Simulation summary

When a free-standing (001) film of 2 cation layers cut from antipolar orthorhombic (Pbca) HfO2 (indexed on a 10.0 × 5.2 × 5.0 Å cell, bare) is calculated with HSE06 on r2SCAN+rVV10 geometries (remark: not checked against measurements; the film left that phase as it relaxed, and what it became depends on the search; the k-mesh can miss a band edge), the ionisation energy (mean of both faces) is 8.33 eV, the electron affinity (mean of both faces) is 2.40 eV and the calculated band gap (counting any surface states) is 5.9 eV.

We ran one-shot HSE06 on r2SCAN+rVV10 orbitals and geometries on a free-standing (010) slab of polar orthorhombic (Pca21) ZrO2 with 12 cation layers (bulk P ∥ c, clean slab) (remark: this method missed its lab check; the k-mesh can miss a band edge) and found that its ionisation energy (from the bulk band edge, mean of both faces) is 8.29 eV.